Y2RuNiZn (Imm2, orthorhombic) ((001) biaxial strain, ε = -2%) was studied in r2SCAN, where its density of states within about 0.2 eV of the Fermi level equals 0.571 states/eV per atom, its energy relative to the unstrained cell equals 7.298 meV/atom and its mean in-plane stress, positive in tension equals -3.265 GPa.

Within r2SCAN, CsK2InCl6 (R3, rhombohedral) ((0001) biaxial strain, ε = +2%) is found to have a calculated smallest direct gap of 4.512 eV.